Calculated properties

Compound  Space group  System  Theory  Remark  Result
inverse perovskite Sr3NSb  -  -  DFT (PBEsol)  -  shear modulus (Hill average) 41.29 GPa; Young's modulus (Hill average) 97.31 GPa; elastic constant C11 111.1 GPa; elastic constant C12 20.08 GPa; elastic constant C44 38.69 GPa; highest zone-centre vibration of the computed cell 392.2 cm⁻¹
SnTe  No. 166  on the lattice of PtTe  r²SCAN+rVV10  -  mean distance to the nearest neighbour 2.765 Å; mean distance from the Sn site to its 6 nearest neighbours 2.795 Å
CsZnAs  No. 194  -  DFT (PBEsol)  -  hole mass (harmonic mean over directions) 0.082 m_e; shear modulus (Hill average) 22.57 GPa; Young's modulus (Hill average) 55.40 GPa; elastic constant C11 87.08 GPa; elastic constant C12 27.20 GPa
Cd4Pd2GaAl  No. 187  on the lattice of Mg4Pd2GaAl  LAK  -  calculated band gap 0.00 eV
MgAgInAl  No. 8  on the lattice of MgAgInGa  DFT (r2SCAN)  -  density of states within about 0.2 eV of the Fermi level 0.256 states/eV per atom; mean Fermi velocity 10.47 10⁵ m/s; Drude plasma energy (mean over directions) 6.352 eV; resistivity times mean free path, ρλ (mean over directions) 14.12 10⁻¹⁶ Ω m²
Ba2BeN2  No. 139  -  DFT (PBEsol)  doubtful  mean electronic relative permittivity 6.721; long-wavelength refractive index (mean over directions) 2.592
BSi2As  No. 122  -  SOGGA  -  formation energy -0.06 eV per atom
InGaAl2Sb4  No. 82  -  HISS  -  calculated band gap 1.55 eV
SrSiO3  No. 221  +3% uniaxial strain along [110]  hybrid DFT (HSE06)  -  calculated band gap 4.29 eV
Pt2SiGe3  No. 156  -  HSE03  -  calculated band gap 0.00 eV
PdAgC2  P63/mmc  -  DFT (PBEsol)  -  volume 12.3 Å³ per atom
Li2NaTaS4  No. 111  +4.5% biaxial strain in the (001) plane  TASK  -  calculated smallest direct gap 4.254 eV